- KBeSb (space group P-6m2): r²SCAN calculated hydrostatic band-gap deformation potential (∂Eg/∂ ln V) 0.80 eV, band gap pressure coefficient -26.2 meV per GPa, calculated direct-gap volume deformation potential aV -3.07 eV
- NTaW₃ (space group P4/nmm, no. 129): PBEsol, quasi-harmonic to first order average linear thermal expansion coefficient at 300 K (PBEsol) 4.9 ppm/K, average αL (PBEsol, 300–1000 K) 5.4 ppm/K, mode-averaged Grüneisen parameter at 300 K calculated with the PBEsol functional 1.80, (∂P/∂T)_V at 300 K from PBEsol 4.86 MPa/K